{"formula": "lanthanum-doped ZrO₂ in the polar Pca2_1 phase, La on 6.25% of cation sites with compensating V_O on 1.56% of O sites", "case": "(111) epitaxial film, biaxial strain of 0%, alloy modelled by one Zr₃₀La₂O₆₃ SQS, spatially uniform switching by oxygen transit through the metal planes, via Pbcm", "xc": "r2SCAN+rVV10", "anion switching displacement relative to the cations (mean) [Å]": 0.708, "path-averaged Z* per anion [e]": -2.02}
{"formula": "gallium-doped ZrO₂ in the polar Pca2_1 phase, Ga on 6.25% of cation sites with compensating V_O on 1.56% of O sites", "case": "(111) film, -1% biaxial strain, Zr₃₀Ga₂O₆₃ SQS cell, homogeneous polarization switching with polar and spacer layers interchanged", "xc": "r2SCAN+rVV10", "remark": "the polar phase is strongly distorted", "anion switching displacement relative to the cations (mean) [Å]": 0.410, "path-averaged Z* per anion [e]": -1.97}
{"formula": "magnesium-doped ZrO₂ in the polar Pca2_1 phase, Mg on 6.25% of cation sites with compensating V_O on 3.12% of O sites", "case": "(001) epitaxial film, biaxial strain of +2%, alloy modelled by one Zr₃₀Mg₂O₆₂ SQS, spatially uniform switching by oxygen transit through the metal planes, via Pbcm", "xc": "r2SCAN+rVV10", "remark": "includes an atom's hop to another site", "anion switching displacement relative to the cations (mean) [Å]": 0.804, "path-averaged Z* per anion [e]": -2.04}
{"formula": "wurtzite AlN alloyed with Ca and Hf at 8.33% and 8.33% of the cation sites, respectively", "case": "(0001) epitaxial film, biaxial strain of +1%, alloy modelled by one Al₄₀Ca₄Hf₄N₄₈ SQS, spatially uniform P reversal passing through hexagonal BN-like layers", "xc": "r2SCAN+rVV10", "anion switching displacement relative to the cations (mean) [Å]": 1.094, "path-averaged Z* per anion [e]": -3.03}
{"formula": "polar orthorhombic (Pca21) HfO2 with Sc on 12.5% of the cation sites and compensating vacancies on 3.12% of the O sites", "case": "(111) film at -2% biaxial strain, one quasi-random Hf28Sc4O62 cell, uniform polarization reversal with oxygen crossing the cation planes, through Pbcm", "xc": "r2SCAN+rVV10", "remark": "includes an atom's hop to another site", "anion switching displacement relative to the cations (mean) [Å]": 0.748, "path-averaged Z* per anion [e]": -2.02}
{"formula": "polar orthorhombic (Pca21) Hf0.5Zr0.5O2 with La on 6.25% of the cation sites and Ta on 6.25% of the cation sites", "case": "(001) film at -2% biaxial strain, one quasi-random Hf14Zr14La2Ta2O64 cell, uniform polarization reversal with oxygen crossing the cation planes, through Pbcm", "xc": "r2SCAN+rVV10", "anion switching displacement relative to the cations (mean) [Å]": 0.709, "path-averaged Z* per anion [e]": -1.97}
{"formula": "strontium-doped HfO₂ in the polar Pca2_1 phase, Sr on 6.25% of cation sites with compensating V_O on 3.12% of O sites", "case": "(001) film, -2% biaxial strain, Hf₃₀Sr₂O₆₂ SQS cell, homogeneous polarization switching with polar and spacer layers interchanged", "xc": "r2SCAN+rVV10", "anion switching displacement relative to the cations (mean) [Å]": 0.539, "path-averaged Z* per anion [e]": -2.03}